Calculated properties

CaNa₂I₄ in Cmmm, partner: Al(001) by r²SCAN+rVV10 → r2SCAN+rVV10 work of adhesion W_ad with Al(001) 0.27 J m⁻², r2SCAN+rVV10 wetting ratio with Al(001) 0.11, r2SCAN+rVV10 interfacial energy with Al(001) 1.18 J m⁻²